Computed values

Nb10PdPt (C2/m) was studied in DFT-r2SCAN, where its average Nb-site bond length (14 nearest neighbors) equals 3.018 Å.